At the one-shot HSE06 on r2SCAN+rVV10 orbitals and geometries level, a substrate-free HfO₂ film 2 cation layers thick, cut parallel to the (211) plane of the antipolar Pbca crystal (indices defined for lattice constants 10.0, 5.2, 5.0 Å, nothing adsorbed) (remark: this method missed its lab check; the k-mesh can miss a band edge) shows an IP (bulk VBM, average of both sides) of 8.23 eV.
According to r2SCAN+rVV10, an unsupported 8-cation-layer (110) slab cleaved from ferroelectric o-ZrO₂ (Pca21) (polar along c, peroxide formed by adding 3 O to each face of the 37 Å² cell) (remark: the same calculation in HSE06 missed its lab check; the k-mesh can miss a band edge) has an IP (bulk VBM, average of both sides) of 8.09 eV.
According to one-shot HSE06 on r2SCAN+rVV10 orbitals and geometries, an unsupported 3-cation-layer Hf₀.₅Zr₀.₅O₂ (101) slab cleaved from the tetragonal P42/nmc phase (indexing cell: 3.6 × 3.6 × 5.2 Å, cation order: alternating Hf/Zr planes, H₂O coverage: 4 per 45 Å² cell on each face) (remark: not checked against measurements; it may have no barrier to the lower form; sensitive to the arrangement of H; only metastable; the k-mesh can miss a band edge) has an ionization energy of the surface with the higher vacuum level of 6.64 eV, an ionisation potential referenced to the lower of the two faces' vacuum levels of 6.62 eV, an electron affinity E_ea of the termination with the higher vacuum energy of 1.01 eV, an electron affinity of the surface with the lower vacuum level of 0.98 eV and a theoretical bandgap (counting any surface states) of 5.64 eV.
According to one-shot HSE06 on r2SCAN+rVV10 orbitals and geometries, a freestanding (100)-oriented rutile TiO₂ (P42/mnm) film 6 cation layers thick (2 by 2 cell, each surface having taken up 1 H₂O for every 54 Å²) (remark: this method missed its lab check; sensitive to the arrangement of H; the k-mesh can miss a band edge) has an IP (bulk VBM, average of both sides) of 8.08 eV.